Calculated properties

When the etch step F(g) → F (on its neighbour Ge), with none of the surface's bonds parted, though Ge-Ge is stretched to 3.0 Å (the first reaction of F• near the Si-Ge back bond of (*Ge)2(*GeF)SiF) on Si0.5Ge0.5(100)-(2×1), with one F on each dimer atom (near the site: one Ge atom starts bonded to Si at 2.38, Ge at 2.44, Ge at 2.45, Ge at 2.45 Å, 1.22 nm² cell) is calculated with r2SCAN+rVV10 (remark: its electronic state is in doubt; one random arrangement of the alloy), the ZPVE correction to ΔE$_{rxn}$ (product relative to separated reactants) is 0.04 eV.
When a vanadium-for-Zr substitution in monoclinic zirconia (charge 0, spin 1/2, about C1 symmetry, nucleus: O with 1 V at 1.76 Å and 2 Zr at 2.27 to 2.28 Å, 1.76 Å from the atom with the most spin) is calculated with DFT-HSE06, the smallest-magnitude principal value of the ¹⁷O hyperfine tensor is 2.76 MHz, the ¹⁷O principal hyperfine coupling constant (middle by magnitude) is 7.38 MHz, the ¹⁷O principal hyperfine coupling constant (largest in magnitude) is 15.4 MHz and the core spin-polarisation contribution to A$_{iso}$(¹⁷O) is -7.54 MHz.
We ran rev-vdW-DF2//r2SCAN+rVV10 on the etch step (*O)3SiBr + HF(g) → (*O)3SiF + HBr(g) (HF replacing Br) on α-cristobalite SiO2(101) with 4.9 single silanols per nm² (1.63 nm² cell) (remark: r2SCAN+rVV10 missed its lab check on barriers) and found that its E$_{a}$ (from the adsorbed state) is 1.57 eV.
We ran RPBE//r2SCAN+rVV10 on the reaction O(surface) + 1/2 S2(g) → S(surface) + 1/2 O2(g) on originally bare a-InGaZnO$_{4}$ slab with 7.7 S atoms/nm² substituted on O sites (lateral cell area of 1.16 nm²) (remark: not checked against measurements; a rebuilt layer, which a real surface needn't reach; one patch of a glass that a learned potential made; the slab may be too thin) and found that its avg. reaction energy, zero to current coverage is 0.64 eV.
We ran r2SCAN+rVV10 on the band of the antisymmetric Hf-O stretch of OH bonded to two Hf (mixed with the bend of OH bonded to two Hf; symmetric Hf-O stretch of OH bonded to two Hf; 2 modes per cell) at the reacting site after the step O-H* + O-HfCl3* → (O)2HfCl2* + HCl (earlier: HfCl4 binds at O-H and loses Cl as HCl) on amorphous HfO$_{2}$ surface with 6.7 OH groups per nm² (lateral cell size 1.2 nm²) (remark: one small patch, and a learned potential made the glass; the product may have lower forms; less sure, as it couples to atoms that were held) and found that its assigned motion's contribution to the vibrational band is 30 %.
We ran rev-vdW-DF2 on an ordered monolayer of the carboxylic acid C12H24O3 (R-COOH → RCOO* + ½ H2, R = 11-hydroxyundecyl) on clean aluminum (111) surface (Γ = 4.84 molecules nm⁻², 1/cell) and found that its number of gauche dihedrals in the tail chains is 0 per cell, its mean number of surface anchoring bonds is 2 per molecule and its average length of the bonds between the molecule's oxygen and surface aluminum is 1.92 Å.
We ran DFT-r2SCAN on interstitial Mg in ZrSiO4 (space group I41/amd) (remark: a lower state may be missing) and found that its number of unpaired spins in charge state +2 is 0.0, its number of unpaired spins in charge state +1 is 1, its number of unpaired spins in charge state 0 is 0.0 and its Mg local moment for q = +1 (PAW sphere) is 0.01 Bohr magnetons.
When the cleavage of the Si–Si bond in the Si cluster model SiH(SiH$_{3}$)$_{2}$-SiH$_{3}$ by HF in water (reactants plus 2 explicit H2O, etchant conc. 1 M, direct non-adduct route) is calculated with r2SCAN-D4/SMD//B3LYP-D4 (remark: this method missed its lab check), the maximum Gibbs energy rise from the reactants or any minimum to a later transition state at 25 °C is 132.6 kJ/mol and the base-10 logarithm of the per-bond Eyring rate in s⁻¹ at 25 °C and an etchant concentration of 1 mol L⁻¹ is -10.4.
When the decomposition of surface-bound HCOOH to surface-bound CHOH and O on Ru(10$\bar{1}$5) with 5.9 coadsorbed C$_{2}$H$_{5}$ per nm² (simulation cell of 1.35 nm² in the surface plane) is calculated with RPBE//rev-vdW-DF2 (remark: the layer rearranges into a higher form than its reference, and a lower one may exist; the layer rearranges into a lower form than its reference; the layer has a lower arrangement that the search missed; the search may have missed a lower arrangement of the layer), the E$_{a}$ of the reverse step, with the products adsorbed apart as the reference is 1.71 eV.
When a Ga atom (bonded to 4 O; 3.04 Å from the defect) (the lower in coupling of 2 such) at an O vacancy holding two H (charge 0; as two H on metals; the missing O was bonded to 3 Ga; nearest metals Ga at 1.8 Å, Ga at 2.1 Å, Ga at 2.2 Å, Ga at 3.1 Å and Zn at 3.4 Å) in gallium zinc oxide (amorphous, 5 Ga per 1 Zn) is calculated with LAK on r2SCAN geometries (remark: such values missed their lab check; a learned potential made the glass; the sign means little, as η is near 1), the gallium-71 quadrupolar coupling C_Q is 9.8 MHz.
We ran PBEsol ΔSCF on r2SCAN+rVV10 geometries on a Cl atom (in C3H7Cl2Si; bonded to Si) of reacted Si(nPr)Cl3 (split into C3H7Cl2Si (on Cu and O) and Cl (on Cu)) on bare Cu2O(111) (coverage 0.81 per nm²) (remark: its lab check passed, but had no case like this; another termination may be more stable; the surface is metastable, as it has a lower form; includes a rearrangement of the slab; other products may be lower) and found that its Cl 2p3/2 binding energy (referenced to the vacuum level of the adsorbate-free surface, calibrated to one measured line) is 205.27 eV.
When InMe3 adsorbed on fluorinated MgO(111), with 13.1 bridging F per nm² (adsorbed as the whole molecule, 1.09 per square nanometre) is calculated with r2SCAN+rVV10, the closest nonbonded contact between adsorbate In and surface F is 2.77 Å.
We ran r2SCAN+rVV10 on a short-circuited capacitor of tetragonal P4mm PbZr$_{0.5}$Ti$_{0.5}$O$_{3}$(001) with Ir-terminated IrAl(001) electrodes (16 cation planes thick, ending in (Zr,Ti)O2 below and PbO above, ordered alloy, CsCl-type IrAl strained to fit the film, abrupt single-domain model, polarized away from the top interface, at the interface that the polarization points toward) (remark: not checked against measurements; the electrode is strained by up to 5.7%) and found that its areal density of O(film)–Ir(electrode) contacts is 12.6 per nm², its closest O(film)···Ir(electrode) contact is 2.19 Å, its average O(film)–Ir(electrode) bond length is 2.19 Å, its areal density of Ti(film)–Ir(electrode) contacts is 12.6 per nm², its closest Ti(film)···Ir(electrode) contact is 2.71 Å and its average Ti(film)–Ir(electrode) bond length is 2.72 Å.
When an additional niobium atom in the amorphous Ru$_{80}$P$_{20}$ matrix (seeded in the largest open-volume sites and relaxed, site-averaged) is calculated with DFT-r2SCAN (remark: a learned potential made the glass), the Bader charge of Nb at the saddle point of the lowest-barrier hop is 1.34 e, the volume enclosed by the zero-flux surfaces around Nb at the lowest-barrier hop's saddle point is 12.6 Å^3, the magnetic moment of Nb at the saddle point of the lowest-barrier hop is 0 Bohr magnetons and the shortest interatomic distance to Nb at the saddle point of the minimum-barrier jump is 2.51 Å.
When F⁻ attack on a Hf(OH)$_{3}$-OHf(OH)$_{3}$ cluster representing HfO$_{2}$ with Hf–O bond rupture in aqueous medium (with 4 extra explicit water molecules and 1 M etchant, route where the new group first attaches to the metal) is calculated with ωB97M-V/SMD//B3LYP-D4 (remark: this method missed its lab check; the change with temperature is unreliable; the metal has fewer neighbors than in many solids, so may react far more easily than its film; the metal may hold too few waters; ωB97M-V's barriers on metals are below measured ones; forms with a further bridge, which can be much lower, were left out), the maximum Gibbs energy rise from the reactants or any minimum to a later transition state at 80 °C is 58.5 kJ/mol and the base-10 logarithm of the per-bond Eyring rate in s⁻¹ at 80 °C and an etchant concentration of 1 mol L⁻¹ is 4.2.
When the O–P complex (O$_\text{i}$–P$_\text{Si}$) in beta-silicon nitride (space group P6$_{3}$/m, No. 176) (M$_{tot}$ = 1 μ_B at q = -2, M$_{tot}$ = 0 μ_B at q = -3, metastable state at q = -3) is calculated with HISS (remark: one charge is never the lowest (negative U); one vibration describes it poorly; such barriers missed their lab check, and real ones can be far lower), the E$_{b}$,n (classical, CC diagram, q = -2 before capture) is 0.91 eV, the Marcus barrier for conduction-band electron capture by the -2 charge state is 0.10 eV and the Marcus barrier for valence-band hole capture by the -3 charge state is 1.18 eV.